DFT results

With PET-OMat-S (machine-learned potential), we obtain for a neutral Al-on-Ga antisite (site 1 of 2) in In2GaAlN4 (P3m1) (48-atom cell, from the pure elements) a defect formation energy of -1.7 eV.
Calculations on a neutral S-on-Cd antisite in CdHgSTe (P3m1) (36-atom cell, from the pure elements) with DFT-PBEsol (remark: doubtful) yield a defect formation energy of 2.3 eV.
Calculations on the neutral point defect V(N) in rocksalt HfN (N-rich limit, 32-atom supercell) with SevenNet-0 (machine-learned potential) yield a defect formation energy of 2.9 eV.
Calculations on the neutral point defect Ge(Si) (site 4 of 5) in ordered Sn0.0625Ge0.0625Si0.875 (P-42m, No. 111) (pure-element reservoirs, 32-atom supercell) with DFT (LDA) (remark: doubtful: it includes the strain energy of another functional's geometry) yield a defect formation energy of 0.0 eV.
Calculations on the neutral point defect V(As) in WZ AlAs (As-rich limit, 48-atom supercell) with DFT-PBE yield a defect formation energy of 4.1 eV.
Calculations on the neutral point defect V(Nb) in NbO2 (I4_1/a, No. 88) (Nb-rich limit, 24-atom supercell) with r2SCAN+rVV10 (remark: doubtful: it includes the strain energy of another functional's geometry) yield a defect formation energy of 3.2 eV.
With DFT-PBE, we obtain for the neutral point defect V(Al) in HfAl (P4/mmm, No. 123) (Al-rich limit, 32-atom supercell) a defect formation energy of 2.5 eV.
With SCAN, we obtain for a neutral Si vacancy (site 1 of 2) in Pd6GeSi2 (P3) (27-atom cell, from the pure elements) (remark: doubtful: it includes the strain energy of another functional's geometry) a defect formation energy of 3.0 eV.
Calculations on the neutral point defect P(Mo) in MoPO5 (P4/n, No. 85) (pure-element reservoirs, 28-atom supercell) with DFT-PBEsol yield a defect formation energy of 2.0 eV.
With PET-MAD-S 1.6 (machine-learned potential), we obtain for a neutral As vacancy in Sr2AsF (P4/mmm) (under -3% of biaxial strain in the (001) plane (on the ordered crystal's own axes), 32-atom cell, from the pure elements) a defect formation energy of 4.8 eV.
With MACE-MPA-0 (machine-learned potential), we obtain for a neutral Ga vacancy in InGa2P3 (I-4m2) (30-atom cell, from the pure elements) a defect formation energy of 2.7 eV.
Calculations on the neutral point defect V(As) (site 4 of 4) in ordered In0.8Al0.2As0.8Sb0.2 (Cm, No. 8) (pure-element reservoirs, 30-atom supercell) with PET-OMat-S (machine-learned potential) yield a defect formation energy of 2.2 eV.
Calculations on the neutral point defect V(N) in ε-TaN (P-62m, No. 189) (Ta-rich limit, 36-atom supercell) with DFT-PBE yield a defect formation energy of 0.9 eV.
With SevenNet-l3i5 (machine-learned potential), we obtain for the neutral point defect V(O) (6-fold site) in orthorhombic KNbO3 (pure-element reservoirs, 30-atom supercell) a defect formation energy of 4.7 eV.
With PET-MAD-S 1.6 (machine-learned potential), we obtain for the neutral point defect V(Nb) (site 1 of 4) in ordered Ta0.125Nb0.875N (Fmm2, No. 42) (pure-element reservoirs, 32-atom supercell) a defect formation energy of 2.9 eV.
With PBE+D3(BJ), we obtain for the neutral point defect Se(Ge) (site 1 of 2) in a sheet of GeAsSe (pure-element reservoirs, 24-atom supercell) a defect formation energy of 2.0 eV.
With DFT (LDA), we obtain for the neutral point defect V(N) in BaC2N2S2 (C2/c, No. 15) (pure-element reservoirs, 28-atom supercell) (remark: doubtful: it includes the strain energy of another functional's geometry) a defect formation energy of 4.0 eV.
With DFT (LDA), we obtain for a neutral Se vacancy in CrSe2 (P63/mmc) (under +1% of biaxial strain in the (0001) plane, 24-atom cell, Se-rich) (remark: doubtful: it includes the strain energy of another functional's geometry) a defect formation energy of 2.9 eV.
Calculations on the neutral point defect V(S) in ordered Sn0.5Ge0.5S0.5Se0.5 (R3m, No. 160) (pure-element reservoirs, 28-atom supercell) with WC (remark: doubtful: it includes the strain energy of another functional's geometry) yield a defect formation energy of 2.2 eV.
Calculations on the neutral point defect V(S) (site 3 of 3) in 6H-ZnS (Zn-rich limit, 36-atom supercell) with SevenNet-l3i5 (machine-learned potential) yield a defect formation energy of 2.5 eV.
With LAK, we obtain for a neutral Cu interstitial in Rb2PtI6 (Fm-3m) (36-atom cell, from the pure elements) (remark: doubtful: it includes the strain energy of another functional's geometry) a defect formation energy of 0.7 eV.
With DFT (LDA), we obtain for a neutral Te interstitial in PtTe2 (P-3m1) (27-atom cell, Pt-rich) (remark: doubtful: it includes the strain energy of another functional's geometry) a defect formation energy of 3.0 eV.
Calculations on the neutral point defect O(i) in TaW3S4Se4 (P3m1, No. 156) (pure-element reservoirs, 36-atom supercell) with PBE+D3(BJ) yield a defect formation energy of -0.7 eV.
With DFT-PBEsol, we obtain for the neutral point defect V(As) (site 1 of 4) in ordered Ga0.75Al0.25As (P3m1, No. 156) (pure-element reservoirs, 32-atom supercell) (remark: doubtful: it includes the strain energy of another functional's geometry) a defect formation energy of 3.8 eV.